At the r2SCAN with a full core hole level, an O atom (of a hydroxyl; neighbours Zn at 1.96 Å (which has 4 O), Zn at 2.02 Å (4 O), In at 2.52 Å (5 O); H at 0.963 Å; 0.96 Å from the defect) at interstitial H (charge +1; as a hydroxyl; nearest metals Zn at 2.6 Å, Zn at 2.6 Å and In at 3.1 Å) in low-density amorphous structure of InGaZnO4 at 4.75 grams per cubic centimetre (broadening of 1 eV, energy axis shifted so the ZnO peak matches experiment) (remark: not checked against measurements; a learned potential made the glass) shows a peak cross-section of the O K-edge absorption (the only peak) of 1.99 Mb.

According to r2SCAN with half a core hole, an O atom (neighbours Ga at 1.81 Å (which has 4 O), Ga at 1.87 Å (4 O), Ga at 1.91 Å (4 O); 2.42 Å from the defect) at an O vacancy (charge +2; the missing O was bonded to 2 In and 2 Ga; nearest metals Ga at 2.3 Å, In at 2.3 Å, Ga at 2.6 Å, In at 2.6 Å and In at 3.4 Å) in In-Ga-Zn oxide (amorphous, 4:2:3 metal atomic ratio) (broadening of 1 eV, energy axis shifted so the ZnO peak matches experiment) (remark: not checked against measurements; a learned potential made the glass) has a peak cross-section of the O K-edge absorption (1st of 3 peaks) of 1.27 Mb, a peak cross-section of the O K-edge absorption (2nd of 3 peaks) of 1.39 Mb and a peak cross-section of the O K-edge absorption (3rd of 3 peaks) of 0.41 Mb.